Computed values

ordered Ge0.75Si0.25 [P21/m], +1% biaxial strain in the (001) plane by DFT (PBEsol) (remark: without LO-TO splitting) => top zone-centre optical mode 453 cm^-1